Calculated properties

fluorite-type CoSi2 in Fm-3m
functional: r2SCAN-L
N(E) within ~0.4 eV of EF: 0.328 states/eV per atom

TaCo2Al3 in P4/mmm
functional: r²SCAN
N(E) within ~0.4 eV of EF: 0.465 states/eV per atom
ω_max(Γ) of the simulation cell: 408.6 cm-1

YScP in I4/mmm
functional: BEEF-vdW
N(E) within ~0.4 eV of EF: 1.146 states/eV per atom

WMo2Ru2 in Fmm2
functional: HSE06
N(E) within ~0.4 eV of EF: 0.595 states/eV per atom

VNbMoP3 in R3
functional: OFR2
N(E) within ~0.4 eV of EF: 0.476 states/eV per atom

ZrTaSi2Te2 in Imma
functional: r2SCAN+D3(BJ)
N(E) within ~0.4 eV of EF: 0.297 states/eV per atom
ω_max(Γ) of the simulation cell: 392.6 cm-1
excess enthalpy over a mechanical mixture of P4/nmm TaSiTe and P4/nmm ZrSiTe: 7.686 meV per atom

TiSe in Pnma
functional: PBEsol
N(E) within ~0.4 eV of EF: 0.618 states/eV per atom

Ba2Ga3Si in P6/mmm, (11-20) plane strained biaxially by -3%, remaining dimensions unchanged
functional: LDA
N(E) within ~0.4 eV of EF: 0.489 states/eV per atom